DFT results

According to Boltzmann equation in the hybrid HSE06, AuInO2 (P6_3/mmc) has a relative weight of the Wigner coherence term in κ_lat at 300 K (BTE with the HSE06 hybrid functional) of 0.52 %, a lattice thermal conductivity anisotropy ratio κ_max/κ_min at 300 K (BTE, HSE06) of 2.06, a κL along the lowest-κ direction at 300 K (HSE06, BTE) of 20.27 W m⁻¹ K⁻¹, a mean frequency-normalised phonon linewidth at 300 K from HSE06 Boltzmann transport of 1.10 % and a directionally averaged HSE06 κL at 300 K of 27.5 W m⁻¹ K⁻¹.

At the Boltzmann equation in the hybrid HSE06 level, Magnéli phase tetravanadium heptoxide shows a relative weight of the Wigner coherence term in κ_lat at 300 K (BTE with the HSE06 hybrid functional) of 5.63 % and a mean frequency-normalised phonon linewidth at 300 K from HSE06 Boltzmann transport of 1.32 %.